Calculated properties

Formula; System; Functional; Remark; Lowest temperature of the ALD window (scanned from 50 to 400 °C) [°C]; Highest temperature of the ALD window (scanned from 50 to 400 °C) [°C]
thermal atomic layer deposition of MoSi₂ from MoO₂Br₂ followed by SiHCl₃ and then H₂ on the Mo/Si-terminated (110) surface of tetragonal MoSi₂; doses: 10 Pa for 2 s then 100 Pa for 10 s then 100 Pa for 10 s, with 5 s purges; a mean-field microkinetic model on optB88-vdW//rev-vdW-DF2 (worse than guessing on published processes); "this model missed its lab check; some by-products' volatility is assumed"; 400; 400